DFT results

Q: What does PBEsol give for Zn6CdPbSe8 (P-42m, No. 111) (remark: doubtful: the gap is so narrow that the bands may be inverted)?
A: The mean electron effective mass is 0.21 electron masses.

Q: What does r²SCAN give for YBaF5 (P4/mmm, No. 123) ((001) in-plane biaxial strain of -0.75%)?
A: The energy relative to the unstrained cell is 1.018 meV/atom and the mean in-plane stress, positive in tension is -1.562 GPa.

Task: estimate the LDA result for Cs2O8IBr (I-4m2, No. 119) (remark: doubtful).
Answer: hole mass (harmonic mean over directions) 2.823 m_e

Task: estimate the CHGNet 0.3.0 (machine-learned potential) result for Ga2NiFe5 (I4/mmm, No. 139) (remark: without LO-TO splitting).
Answer: highest zone-center phonon frequency 199 cm⁻¹

Q: What does PBEsol give for InZn3ScO6 (R3m, No. 160)?
A: The mean electron effective mass is 0.22 electron masses.

Task: estimate the LDA result for Pt2YCa (P4/mmm, No. 123) (-1.5% uniaxial strain parallel to [001]) (remark: without LO-TO splitting).
Answer: highest zone-center phonon frequency 258 cm⁻¹

Q: What does PBEsol give for Al7As2Sb5 (R3m, No. 160)?
A: The bulk modulus is 57 GPa.

Q: What does HLE17 give for Cd3ZnTe3Se (R3m, No. 160)?
A: The mean electron effective mass is 0.12 electron masses.

Q: What does DD-r²SCANH give for SrAl2Si2O8 (P-3) (on the lattice of BaAl2Si2O8)?
A: The calculated band gap is 8.8 eV.

Task: estimate the r²SCAN result for VGeAs (I4mm, No. 107).
Answer: lattice constant a 3.274 Å, lattice constant c 8.212 Å, density 7.487 g/cm³ and mean distance to the nearest neighbour 2.597 Å

Q: What does PBEsol give for BaPd2Sn (R-3m) (on the lattice of BaRh2Sn) (remark: without LO-TO splitting)?
A: The highest zone-center phonon frequency is 200 cm⁻¹.

Q: What does r²SCAN+D3(BJ) give for Hf3N2 (C2/m, No. 12)?
A: The volume is 14 Å³ per atom.